Calculated properties

An N atom (in C8H18N2Ni; bonded to 2 C and Ni; one of 2 alike) of the adsorbed product of the step Si-H* + Ni(iPr-amd)2 → Si-Ni(iPr-amd)* + HiPr-amd (iPr-amd = N,N'-diisopropylacetamidinato) on Si(100)-(2×1), with one H on each dimer atom (coverage 0.85 per nm²) was studied in r2SCAN on r2SCAN+rVV10 geometries (remark: the product may have lower forms), where its N Bader charge (ground state) equals -1.26 e, its final-state Bader charge of N, including the core-hole charge equals -1.21 e, its number of electrons gained by the adsorbate on core-hole formation from Bader analysis, which overestimates the charge transfer equals 0.42 and its difference between the highest and lowest initial-state N 1s shifts of like atoms equals 0.23 eV.
Within r2SCAN on r2SCAN+rVV10 geometries, a surface N atom (bonded to 3 Al, and to Cl of the adsorbate; level with the adsorbate-free surface's top heavy atom) beside reacted Cl2 (split into Cl (on Al) and Cl (on N)) on bare, unpassivated (10-10) AlN (surface coverage 1.08 nm⁻²) (remark: other products may be lower) is found to have a N Bader charge (ground state) of -1.54 e.
An N atom (in a molecule with no bond to the surface; bonded to 2 C and W; accepting an H bond from O; one of 2 alike) of intact adsorbed W(NtBu)2(NMe2)2 on (101) face of alpha-cristobalite SiO2 carrying 4.9 hydroxyls per square nanometre as single silanols (surface coverage 0.61 nm⁻²) was studied in r2SCAN on r2SCAN+rVV10 geometries, where its N Bader charge (ground state) equals -1.26 e, its final-state Bader charge of N, including the core-hole charge equals -1.19 e, its number of electrons gained by the adsorbate on core-hole formation from Bader analysis, which overestimates the charge transfer equals 0.09 and its difference between the highest and lowest initial-state N 1s shifts of like atoms equals 0.09 eV.
Within DFT-r2SCAN, a H–N defect pair (H(i)–N(Se)) in zinc-blende ZnSe in F-43m (charge 0, atom: N with 1 H at 1.03 Å and 3 Zn at 1.98 to 1.99 Å, part of the defect) is found to have a net Bader charge on N in the ground state of -1.36 e.
An added N atom (bonded to 2 Si at 1.64 to 1.67 Å and 1 Ti at 1.98 Å; 1.9 Å into the amorphous SiO2 from the electrode's outer plane) at N on O's site (1.9 Å into the amorphous SiO2 from the electrode's outer plane) in a stack of amorphous SiO2 sandwiched between TiN(001) electrodes with 1.7 additional O atoms/nm² was studied in DFT-r2SCAN (remark: one small model of the interface), where its N Bader charge (ground state) equals -2.20 e and its increase in electron population on the core-hole atom from states within about 1 eV of the Fermi energy equals -0.01.
Zr on Hf's site next to interstitial N in monoclinic HfO2 in P21/c (charge +1, atom: N with 2 O at 1.46 to 1.51 Å, 1 Zr at 2.16 Å and 1 Hf at 2.45 Å, part of the defect) was studied in DFT-r2SCAN, where its net Bader charge on N in the ground state equals -0.15 e.
An N atom (bonded to H and 2 C, and to Ru of the surface) of intact adsorbed HNEtMe on Ru(0001)-(2×2) with 0.25 ML of O in hcp sites (surface coverage 0.99 nm⁻²) was studied in r2SCAN on r2SCAN+rVV10 geometries, where its N Bader charge (ground state) equals -1.12 e, its final-state Bader charge of N, including the core-hole charge equals -1.19 e and its number of electrons gained by the adsorbate on core-hole formation from Bader analysis, which overestimates the charge transfer equals 0.38.
An N atom (in a molecule with no bond to the surface; bonded to H and 2 Si) of intact adsorbed SiMe3(NHSiMe3) on bare, unpassivated (100) MgO (surface coverage 0.71 nm⁻²) was studied in r2SCAN on r2SCAN+rVV10 geometries, where its N Bader charge (ground state) equals -1.99 e, its final-state Bader charge of N, including the core-hole charge equals -1.56 e and its number of electrons gained by the adsorbate on core-hole formation from Bader analysis, which overestimates the charge transfer equals 0.08.